Calculated properties

Calculations on an N atom (in C2CoNO3; bonded to O and Co, and to Ir of the surface) of reacted Co(CO)3(NO) (split into C2CoNO3 (on Ir) and CO (on Ir)) on adsorbate-free Ir (111) facet (adsorbate coverage of 0.98 per nm²) with r2SCAN+rVV10 (remark: other products may be lower) yield a nitrogen–oxygen bond length of 1.18 Å, a nitrogen–cobalt bond length of 1.75 Å, a length of the N-Ir bond to the substrate of 1.99 Å and a Δz above the uppermost heavy atom of the adsorbate-free surface of 2.1 Å.
Calculations on the (Hf_Zr–N_O) defect complex in baddeleyite (zirconia) (net charge +2, oxygen site of coordination number 3, defect symmetry C1) with RPBE at r2SCAN's lattice yield a N-O bond distance at the defect site of 1.394 Å.
Calculations on the (Ge_In–N_O) defect complex in bixbyite indium oxide (space group Ia-3) (q = +3, point group C1) with HSE06 at r2SCAN's lattice yield a N-O bond distance at the defect site of 1.339 Å.